Calculated properties

Crystal  Space group  Case  Functional  Work function [eV]
Br2Ca2CuO2  -  free-standing 2D crystal  PBEsol  5.50
MoTa  Cmmm, no. 65  (100)-oriented surface, 9.6 Å thick  PBE  3.89
Se2Ta  -  free-standing 2D crystal  r2SCAN  4.79
2H-NbS2  -  free-standing 2D crystal, 2-layer stack  r2SCAN+D3(BJ)  6.25